{"compound": "acidic hydrolysis of Si(SiH₃)₃–Br (a cluster model for Si after halogen-based etching) at its Si–Br bond by H₃O⁺ in water", "system": "A-type (associative) path, +1 explicit H2O, 1 M etchant", "method": "ωB97M-V/SMD//B3LYP-D4", "remark": "this method missed its lab check; no saddle was found, so a constrained structure stands in for it; with so few waters the separated reactants lie too high, so the etchant seems too reactive", "electronic energy of the first transition state relative to the separated reactants (Si-O forms) [kJ/mol]": 29.8, "electronic energy of the second transition state relative to the separated reactants (Si-Br breaks) [kJ/mol]": 59.8}